First-principles data

We ran PBEsol+U on Hf substituting for Ta in Ta2Nb4VN7 (P-6m2) (16.7% Hf) (remark: doubtful) and found that its net spin moment of the cell is 0.052 μB and its largest spin moment on one atom is 0.008 μB.
As measured, Pt2In3 (P-3m1) has a = 4.53, c = 5.51 Å (D5_13). We ran DFT (r2SCAN) on trigonal Pt-In compound Pt2In3 (P-3m1) and found that its lattice constant a is 4.565 Å and its lattice constant c is 5.575 Å.
When the (110) surface plane of orthorhombic palladium iridium telluride (PdIrTe3) (Cmc21) (8.0 Å film) is calculated with PET-OMat-S (machine-learned potential), the surface energy is 0.6 J/m2.
We ran HISS on tetragonal yttrium scandium sulfide (Y4ScS4) (I4/m) and found that its density of states within about 0.2 eV of the Fermi level is 0.527 states/eV per atom.